Computed values

Crystal	Case	Method	Remark	Ground-state Bader charge of Mo [e]	Bader atomic charge q(Mo) in the core-hole final state, hole charge counted [e]
Mo(110) with half a monolayer of O adsorbed at three-fold hollows in a (2×1) pattern	surface Mo atom (bonded to 2 O and 10 Mo, and to N of the adsorbate; 0.9 Å below the adsorbate-free surface's top heavy atom) beside reacted Hf(NEt2)4 (split into C12H30HfN3 (on O) and C4H10N (on Mo)), coverage 0.55 per nm²	r2SCAN on r2SCAN+rVV10 geometries	other products may be lower	0.78	0.32